HSE06 gives orthorhombic K2 Se5 in P2$_{1}$2$_{1}$2$_{1}$, orthorhombic a theoretical bandgap of 1.6 eV.